- hafnium oxide, film, in (001) orientation,, thickness ≈ 8 Å: HSE06@PBE calculated E$_g$ 4.76 eV
- Rb2S, (111) film, about 9 Å thick, with Cs for the outermost Rb: HSE06@PBE calculated E$_g$ 2.35 eV
- MoSe$_4$W [Pmmn, no. 59], isolated sheet, 1 layer thick: DFT (PBE) (remark: doubtful: it includes the strain energy of another functional's geometry) formation energy from the elements -0.60 eV atom⁻¹
- CdIn$_4$O$_8$Zn [F$\bar{4}$3m, no. 216], neutral Cd self-interstitial (Cd$_\text{i}$), 28-atom host supercell: DFT (PBEsol) greatest distance moved by any host atom 1.673 Å
- Ge$_3$Sn [P$\bar{3}$m1, no. 164]: r2SCAN meta-GGA a-axis lattice constant 4.169 Å, cell parameter along the c axis 13.72 Å, calculated density 5.414 g/cc, average nearest-neighbor distance 2.502 Å, minimum pair distance r$_{min}$ (H atoms omitted) 2.460 Å
- C$_4$NbSi$_3$ [P3m1, no. 156]: PW91 average DOS within approximately ±0.4 eV of the Fermi level 0.252 states/eV per atom
- Al$_2$AsBi(11$\bar{2}$0) slab [P3m1, no. 156], d$_{slab}$ = 4.2 Å: DFT (PBE) (remark: doubtful: it includes the strain energy of another functional's geometry) surface energy 0.37 J m⁻²
- Ge$_2$Pd$_2$Sr [I4/mmm, no. 139], neutral missing Pd atom (v$_\text{Pd}$), 25-atom host supercell: DFT (PBEsol) average outward movement of the atoms coordinating the defect site -0.128 Å, greatest distance moved by any host atom 0.159 Å